Task: estimate the HSE06 on r2SCAN geometries result for an In atom (bonded to 5 O; 2.95 Å from the defect) at interstitial H (charge +1; as a hydroxyl; nearest metals Ga at 2.5 Å, In at 2.8 Å, In at 2.9 Å, In at 3.0 Å and In at 3.0 Å) in amorphous InGaZnO4 of low density (4.75 g/cm³) (remark: such values missed their lab check, which had only other elements; a learned potential made the glass; includes a lasting rearrangement of the glass).
Answer: C_Q(¹¹⁵In) 84 MHz

Q: What does LAK on r2SCAN geometries give for an In atom (bonded to 5 O; 3.64 Å from the defect) at an O vacancy (charge +2; the missing O was bonded to 1 Ga and 3 Zn; nearest metals Zn at 1.8 Å, Zn at 2.3 Å, Zn at 2.3 Å, Ga at 2.3 Å and Ga at 3.2 Å) in amorphous InGaZnO_x (In/Ga/Zn molar ratio 1/1/4) (remark: such values missed their lab check, which had only other elements; a learned potential made the glass; includes a lasting rearrangement of the glass)?
A: The C_Q(¹¹⁵In) is 200 MHz.

Q: What does HSE06 on r2SCAN geometries give for an In atom (bonded to 6 O; 3.83 Å from the defect) at an O vacancy (charge +2; the missing O was bonded to 3 In and 2 Zn; nearest metals Zn at 2.2 Å, In at 2.4 Å, In at 2.4 Å, Zn at 2.4 Å and In at 2.6 Å) in amorphous In-Zn mixed oxide with a molar In-to-Zn ratio of 1:2 (remark: such values missed their lab check, which had only other elements; a learned potential made the glass)?
A: The C_Q(¹¹⁵In) is 70 MHz.

Q: What does LAK on r2SCAN geometries give for an In atom (bonded to 6 O; 3.72 Å from the defect) at an O vacancy (charge 0; the missing O was bonded to 3 In; nearest metals In at 1.7 Å, In at 1.8 Å, In at 2.2 Å, In at 3.2 Å and Ga at 3.6 Å) in amorphous InGaZnO_x (In/Ga/Zn molar ratio 3/1/1) (remark: such values missed their lab check, which had only other elements; a learned potential made the glass)?
A: The C_Q(¹¹⁵In) is -275 MHz.

Task: estimate the LAK on r2SCAN geometries result for an In atom (bonded to 6 O at 2.07 to 2.41 Å) in amorphous In-Ga mixed oxide with a molar In-to-Ga ratio of 3:1 (defect-free quenched configuration #4) (remark: such values missed their lab check, which had only other elements; a learned potential made the glass).
Answer: C_Q(¹¹⁵In) -166 MHz

Task: estimate the r²SCAN result for an In atom (bonded to 5 O and 1 H; to 5 O without the defect; 1.96 Å from the defect) at an O vacancy holding one H (charge +1; as H on metal; the missing O was bonded to 3 In and 1 Ga; nearest metals In at 2.0 Å, Ga at 2.0 Å, In at 2.7 Å, In at 3.3 Å and Ga at 3.6 Å) in amorphous InGaZnO_x (In/Ga/Zn molar ratio 2/1/1) (remark: such values missed their lab check, which had only other elements; a learned potential made the glass).
Answer: C_Q(¹¹⁵In) -215 MHz and EFG asymmetry parameter η 0.89

Task: estimate the LAK on r2SCAN geometries result for an In atom (bonded to 5 O; 3.78 Å from the defect) at an O vacancy holding one H (charge +1; as H on metal; the missing O was bonded to 3 In and 1 Zn; nearest metals Zn at 1.6 Å, In at 2.1 Å, In at 2.6 Å, Zn at 3.0 Å and In at 3.0 Å) in amorphous In-Ga-Zn oxide (In:Ga:Zn = 5:1:3) (remark: such values missed their lab check, which had only other elements; a learned potential made the glass).
Answer: C_Q(¹¹⁵In) -215 MHz

Q: What does r²SCAN give for an In atom (bonded to 5 O; to 6 O without the defect; 3.62 Å from the defect) at an O vacancy (charge 0; the missing O was bonded to 1 In and 2 Ga; nearest metals Ga at 2.0 Å, In at 2.1 Å, Ga at 2.3 Å, In at 2.4 Å and In at 3.2 Å) in amorphous In-Ga mixed oxide with a molar In-to-Ga ratio of 2:1 (remark: such values missed their lab check, which had only other elements; a learned potential made the glass)?
A: The C_Q(¹¹⁵In) is 308 MHz and the EFG asymmetry parameter η is 0.22.

Q: What does r²SCAN give for an In atom (bonded to 5 O and 1 H; to 6 O without the defect; 2.05 Å from the defect) at an O vacancy holding two H (charge +2; as one H on metal and a hydroxyl; the missing O was bonded to 3 In; nearest metals In at 2.0 Å, In at 2.2 Å, In at 2.2 Å, Ga at 3.0 Å and Zn at 3.1 Å) in amorphous InGaZnO_x (In/Ga/Zn molar ratio 4/2/3) (remark: such values missed their lab check, which had only other elements; a learned potential made the glass)?
A: The C_Q(¹¹⁵In) is -296 MHz and the EFG asymmetry parameter η is 0.43.

Task: estimate the HSE06 on r2SCAN geometries result for an In atom (bonded to 5 O; 2.72 Å from the defect) at interstitial H (charge -1; as a hydroxyl; nearest metals In at 2.5 Å, Zn at 2.6 Å, In at 2.7 Å, In at 2.7 Å and In at 3.0 Å) in amorphous InGaZnO_x (In/Ga/Zn molar ratio 4/1/1) (remark: such values missed their lab check, which had only other elements; a learned potential made the glass; it may ionize in a larger cell; metals trap two of the electrons, and in HSE06 such forms are almost never as stable as charge +1).
Answer: C_Q(¹¹⁵In) -354 MHz

Q: What does LAK on r2SCAN geometries give for an In atom (bonded to 5 O and 1 H; to 6 O without the defect; 2.03 Å from the defect) at interstitial H (charge -1; as H on metal; nearest metals Ga at 1.7 Å, In at 2.0 Å, In at 2.7 Å, Ga at 3.0 Å and In at 3.6 Å) in amorphous In-Ga mixed oxide with a molar In-to-Ga ratio of 1:1 (remark: such values missed their lab check, which had only other elements; a learned potential made the glass; usually not the lowest form at this charge)?
A: The C_Q(¹¹⁵In) is -260 MHz.

Task: estimate the HSE06 on r2SCAN geometries result for an In atom (bonded to 5 O at 2.04 to 2.46 Å) in amorphous In-Zn mixed oxide with a molar In-to-Zn ratio of 1:3 (defect-free quenched configuration #2) (remark: such values missed their lab check, which had only other elements; a learned potential made the glass).
Answer: C_Q(¹¹⁵In) -228 MHz

Task: estimate the HSE06 on r2SCAN geometries result for an In atom (bonded to 6 O at 2.11 to 2.38 Å) in amorphous In-Zn mixed oxide with a molar In-to-Zn ratio of 1:1 (defect-free quenched configuration #3) (remark: such values missed their lab check, which had only other elements; a learned potential made the glass).
Answer: C_Q(¹¹⁵In) -170 MHz

Task: estimate the HSE06 on r2SCAN geometries result for an In atom (bonded to 6 O at 2.05 to 2.34 Å) in In₂O₃ in the amorphous phase (defect-free quenched configuration #3) (remark: such values missed their lab check, which had only other elements; a learned potential made the glass).
Answer: C_Q(¹¹⁵In) 230 MHz

Q: What does r²SCAN give for an In atom (bonded to 5 O; 3.95 Å from the defect) at interstitial H (charge -1; as H on metal; nearest metals Zn at 1.8 Å, In at 1.8 Å, Ga at 2.5 Å, Ga at 3.1 Å and In at 3.2 Å) in amorphous In-Ga-Zn oxide (In:Ga:Zn = 2:2:1) (remark: such values missed their lab check, which had only other elements; a learned potential made the glass; usually not the lowest form at this charge)?
A: The C_Q(¹¹⁵In) is -239 MHz and the EFG asymmetry parameter η is 0.74.

Task: estimate the r²SCAN result for an In atom (bonded to 6 O at 2.09 to 2.26 Å) in amorphous InGaZnO_x (In/Ga/Zn molar ratio 10/1/1) (defect-free quenched configuration #3) (remark: such values missed their lab check, which had only other elements; a learned potential made the glass).
Answer: C_Q(¹¹⁵In) 148 MHz and EFG asymmetry parameter η 0.36

Task: estimate the r2SCAN with semicore states result for an In atom (bonded to 6 O at 2.12 to 2.40 Å) in amorphous In-Ga-Zn oxide (In:Ga:Zn = 3:1:2) (defect-free, quenched sample 7) (remark: such values missed their lab check, which had only other elements; a learned potential made the glass).
Answer: C_Q(¹¹⁵In) 319 MHz

Task: estimate the HSE06 on r2SCAN geometries result for an In atom (bonded to 5 O; 3.94 Å from the defect) at interstitial H (charge -1; as a hydroxyl; nearest metals In at 2.6 Å, In at 2.7 Å, In at 2.8 Å, In at 2.9 Å and In at 2.9 Å) in amorphous In-Zn mixed oxide with a molar In-to-Zn ratio of 5:1 (remark: such values missed their lab check, which had only other elements; a learned potential made the glass; it may ionize in a larger cell; metals trap two of the electrons, and in HSE06 such forms are almost never as stable as charge +1; includes a lasting rearrangement of the glass).
Answer: C_Q(¹¹⁵In) 102 MHz

Task: estimate the HSE06 on r2SCAN geometries result for an In atom (bonded to 6 O at 2.14 to 2.34 Å) in amorphous In-Ga-Zn oxide (In:Ga:Zn = 5:1:6) (defect-free, quenched sample 3) (remark: such values missed their lab check, which had only other elements; a learned potential made the glass).
Answer: C_Q(¹¹⁵In) -47 MHz